DFT results

formula  symmetry  case  theory  strain-induced change in total energy [meV atom⁻¹]  mean in-plane normal stress in the tension-positive convention [GPa]
ordered Sn0.25Ge0.75  No. 164  (0001) biaxial strain, ε = +0.8%  DFT (PBEsol)  1.416  1.068
rutile MgF2  -  (001) biaxial strain, ε = -1.6%  CHGNet 0.3.0 (machine-learned potential)  2.862  -2.667